{"formula": "orthorhombic GdNiO3", "case": "(121) surface", "xc": "r2SCAN", "work function Φ [eV]": 5.87}
{"formula": "Pd3Te4", "sg": "R-3m", "xc": "r2SCAN+rVV10", "cell volume per atom [Å³/atom]": 23.3}
{"formula": "SrPdCu", "sg": "Imma", "xc": "r2SCAN", "enthalpy of formation [eV atom⁻¹]": -0.36}
{"formula": "alpha-AgVO3", "sg": "C2/c", "xc": "r2SCAN", "bulk elastic modulus [GPa]": 41}
{"formula": "K3Nb(O2)4", "sg": "I-42m", "xc": "r2SCAN+rVV10", "enthalpy of formation [eV atom⁻¹]": -1.58}
{"formula": "Co24Pt5", "sg": "I-43m", "case": "j: 1.25, double counting: fixed, kelvin: 600", "xc": "r2SCAN+DMFT at 600 K with J = 1.25 eV and a fixed double counting, paramagnetic", "band gap of the paramagnetic state from DMFT [eV]": 0.0, "largest long-lived local moment along one axis in paramagnetic DMFT [μ_B]": 1.18, "max. local √⟨m_z²⟩ (DMFT) [μ_B]": 1.78}
{"formula": "ZnSnBiAs", "sg": "R3m", "xc": "RPBE", "remark": "on (10−14)", "areal double-layer capacitance Cdl from DFT-RPBE [μF/cm²]": 18.9, "DFT-RPBE potential of zero charge (pzc) [V]": -0.39}
{"formula": "CaYBiSe4", "sg": "P2/m", "xc": "r2SCAN, Reuss's bound at 300 K", "bulk modulus (Reuss bound) at room temperature calculated with r²SCAN [GPa]": 40.5}
{"formula": "Nb4CuSi", "sg": "P4/mcc", "xc": "r2SCAN+rVV10", "net spin moment [μ_B/atom]": 0.00}
{"formula": "AgGePS", "sg": "Pca21", "xc": "HSE06", "calculated energy gap [eV]": 1.73}
{"formula": "Na2PO3", "sg": "C2/m", "xc": "r2SCAN", "net spin moment [μ_B/atom]": 0.00}
{"formula": "WIr2", "sg": "Cmcm", "xc": "r2SCAN, from the Fermi surface", "⟨ħω_p⟩ [eV]": 4.36}
{"formula": "olivine-type Er2ZnS4", "xc": "HSE06", "remark": "4f levels left out", "calculated direct band gap [eV]": 3.32, "calculated energy gap including spin-orbit interaction [eV]": 3.28}
{"formula": "CaSbF5", "sg": "Cc", "case": "(20-1) surface", "xc": "r2SCAN", "γ_surf [J m⁻²]": 0.29}
{"formula": "A15 Nb3Si", "sg": "Pm-3n", "case": "interstitial Li", "xc": "r2SCAN", "binding energy Eb of one inserted Li atom [eV]": -2.57, "voltage for inserting one lithium atom [V]": -2.57, "V(host + one Li atom) − V(host) [Å³]": 13.4, "ΔM_tot of the cell on adding one Li atom [μ_B]": 0.00}
{"formula": "Y3Pt2In3", "sg": "P-62m", "xc": "r2SCAN", "bulk elastic modulus [GPa]": 88}